Computed values

Compound, Symmetry, Case, Functional, Result
SrAgSCl, P4/nmm, +2.4% uniaxial strain along [001], r2SCAN, strain energy 1.691 meV/atom; stress along the uniaxial loading direction (positive for tension) 0.999 GPa
Hg2MgZn3S6, "Cm, No. 8", shear strain of +6.75% between the [001] and [010] directions, r2SCAN, strain energy 6.944 meV/atom; shear stress component 1.496 GPa